Q: What does DFT (PBEsol) give for B₄Hf₂N₄Zr₅ [R3̄m]?
A: The magnetic moment per atom is 0.0 Bohr magnetons per atom.